{"formula": "TaTi2ZrN", "sg": "P4/mmm", "xc": "GGA-PBEsol", "atomic volume [Å^3/atom]": 15}